* In3GaP3Sb (Amm2), (010) surface, 20.9 Å film: DFT-LDA (remark: doubtful: the gap is so narrow that the bands may be crossed or inverted) calculated bandgap energy 0.1 eV
* InGa2Te4 (I-42m): AM05 calculated bandgap energy 0.0 eV
* YSc2Hf3N6 (C2/m): HSE06 hybrid DFT calculated bandgap energy 0.0 eV
* HfZrPtSe6 (Cm): HSE12+SOC calculated bandgap energy 1.3 eV
* PrAlH6 (R-3m): HSE06 hybrid DFT calculated bandgap energy 3.3 eV
* Zr2Ta2WC5 (C2/m), (100) surface, 4.6 Å film: HSE06 hybrid DFT calculated bandgap energy 0.0 eV
* Y2NO (R-3m), (10-10) surface, 9.8 Å film: r2SCAN+D3(BJ) calculated bandgap energy 0.0 eV
* ScHfRhCo (F-43m), (110) surface, 4.5 Å film: HSE06 hybrid DFT calculated bandgap energy 0.0 eV
* FeRhS4 (P21/c), (010) surface, 5.5 Å film: PBEsol+DMFT calculated bandgap energy 0.0 eV
* Li2HfBr6 (P-31m): r2SCAN+D3(BJ) calculated bandgap energy 3.6 eV
* AlN (P42/mnm), (110) surface, 13.1 Å film: r2SCAN meta-GGA calculated bandgap energy 2.8 eV; vs lab value: bulk AlN (wurtzite, P63mc): band gap = 6.1 eV (0 K)
* Li2CaBr4 (C2/m): r2SCANh calculated bandgap energy 6.1 eV
* NbTeSeI2 (C2/m), ultrathin sheet, 2 layers: HSEsol calculated bandgap energy 1.6 eV
* ScZrPSe (R3m), (11-20) surface, 7.3 Å film: DFT (PBEsol) calculated bandgap energy 0.0 eV
* Ta3Pd (Cmmm): HSE06 hybrid DFT calculated bandgap energy 0.0 eV
* CaMgIn (P4/nmm): HSE06 hybrid DFT calculated bandgap energy 0.0 eV